First-principles data

P4ScY4Zr3 (space group C2/m)
functional: DFT (r2SCAN)
energy of formation: -1.2 eV/atom

MgPt3Se8 (space group R-3m)
functional: BEEF-vdW
lowest optical phonon at the zone centre (negative if imaginary): 51.89 cm⁻¹

AuPtY2 (space group P4/mmm)
functional: TM
remark: doubtful
density of states within about 0.2 eV of the Fermi level: 0.718 states/eV per atom
mean Fermi velocity: 5.282 10⁵ m/s

CdCs2F6Zn (space group Fm-3m)
functional: GAM
volume: 18 Å³/atom

MgIr2In (space group Fm-3m)
functional: DFT (r2SCAN)
density of states within about 0.2 eV of the Fermi level: 0.270 states/eV per atom
mean Fermi velocity: 9.637 10⁵ m/s
shear modulus (Hill average): 91.54 GPa
Young's modulus (Hill average): 235.7 GPa
elastic constant C11: 270.9 GPa
elastic constant C12: 141.8 GPa

1T-PtS2, strained +1.12% in shear between [1-100] and [0001]
functional: r2SCAN+D3(BJ)
lowest optical phonon at the zone centre (negative if imaginary): 306.2 cm⁻¹

Fe6InPb5 (space group Imm2)
functional: PBEsol+DMFT
largest lasting moment of a d shell in the paramagnet: 2.044 μB
largest instantaneous moment of a d shell: 2.453 μB

TaAl2 (space group Cmmm)
functional: BLYP
density of states within about 0.2 eV of the Fermi level: 0.453 states/eV per atom

F3Li3MoO3 (space group R3), under an applied pressure of 6 GPa
functional: DFT (PBEsol)
static permittivity: 9

B2 InPd, -1.6% axial strain in the [110] direction
functional: mBEEF
computed band gap: 0.0 eV
expt.: unstrained InPd (B2, Pm-3m): band gap = 0 eV (a metal, no gap)

GaIn3N6Sc2 (space group P3m1)
functional: r2SCAN+rVV10
energy of formation: -0.8 eV/atom

YZrCu2In2 (space group P-6m2)
functional: hybrid DFT (HSE06)
volume: 21 Å³/atom